Compound; Method; Result
F–Si(O)–O–Si–H dimer; Quantum ESPRESSO (PBE, equivalent core); "O 1s CLS -0.40 eV; Si(2p) core-electron binding energy shift at the left atom 2.45 eV; Si 2p chemical shift for the right-hand atom 1.18 eV"
dimer reconstruction with HO–Si–CH2–Si(O)–OH units; VASP (PBE, initial state); "O 1s CLS -0.40 eV; Si(2p) core-electron binding energy shift at the left atom 0.31 eV; Si 2p chemical shift for the right-hand atom 0.56 eV"
surface of H3CO–Si(O)(O)–CH2–Si–SH dimers strained by +1%; VASP (PBE, initial state); "O 1s CLS -0.19 eV; Si(2p) core-electron binding energy shift at the left atom 1.45 eV; Si 2p chemical shift for the right-hand atom 0.20 eV"
H3C-Si-CH2-Si(NH)(O)-F dimer configuration (ε = +1.5%); Quantum ESPRESSO (PBE, equivalent core); "O 1s CLS -0.62 eV; Si 2p chemical shift for the right-hand atom 3.33 eV"
H–Si–Si(O)(O)–OCH3 dimers at −0.5% strain; Quantum ESPRESSO (PBE, equivalent core); "O 1s CLS 0.69 eV; Si(2p) core-electron binding energy shift at the left atom 0.44 eV"
HS–Si–S–Si(O)–OCH3 surface dimer under +1% strain; Quantum ESPRESSO (PBE, equivalent core); "O 1s CLS 0.00 eV; Si(2p) core-electron binding energy shift at the left atom 1.00 eV"
H2N–Si(O)(O)–NH–Si(O)–OH dimers; VASP (PBE, initial state); "O 1s CLS -0.48 eV; Si 2p chemical shift for the right-hand atom 0.63 eV"
H3CO–Si(NH)–O–Si–H dimers at −1% strain; Quantum ESPRESSO (PBE, equivalent core); "O 1s CLS 0.49 eV; Si(2p) core-electron binding energy shift at the left atom 1.97 eV"
surface with F–Si(O)(O)–O–Si–CH3 dimers at an applied strain of −2%; r2SCAN ΔSCF with a full core hole; "O 1s CLS -0.22 eV; Si 2p chemical shift for the right-hand atom 1.18 eV"
H3CO–Si(O)(O)–O–Si–CCH dimers at +1% strain; VASP (PBE, half hole); "O 1s CLS 0.60 eV; Si 2p chemical shift for the right-hand atom 1.43 eV"
F–Si–O–Si–F surface dimer under +1% strain; VASP (PBE, initial state); "O 1s CLS -0.26 eV; Si 2p chemical shift for the right-hand atom 1.01 eV"
surface made up of HO–Si–O–Si–H dimer units; Quantum ESPRESSO (PBE, equivalent core); "O 1s CLS 0.36 eV; Si(2p) core-electron binding energy shift at the left atom 1.85 eV; Si 2p chemical shift for the right-hand atom 1.23 eV"